{"compound": "bare monoclinic HfO2(-111)", "system": "etch step SF6(g) → 3 F (each on 1 Hf) + SF3 (near the surface, with no covalent bond to it), where the SF3 is held as a cation (SF6 breaking its S-F bond), 1.31 nm² cell", "method": "HSE06-D3(BJ)//r²SCAN+rVV10", "remark": "not checked against measurements", "energy of the lowest-lying product found for the same dissociation relative to the separated reactants (connectivity may differ from that written) [eV]": -2.08}
{"compound": "bare anatase TiO2 (001) slab", "system": "etch step *TiF2 + HF(g) → *TiF2-F + H (on 1 F) (HF splitting its H-F bond; once the site has reacted with 2 HF), 1.28 nm² slab cell", "method": "r²SCAN+rVV10", "remark": "not checked against measurements; an adsorbed atom ends beneath the surface; other bonds change too; the surface is metastable, as it has a lower form", "energy of the lowest-lying product found for the same dissociation relative to the separated reactants (connectivity may differ from that written) [eV]": -0.70}